DFT results

NiRuSi₄ (No. 123)
functional: PBE+rVV10L
remark: doubtful: it includes the strain energy of another functional's geometry
mixing enthalpy with respect to Fm3̄m NiSi₂ and Fm3̄m RuSi₂: -55.48 meV/atom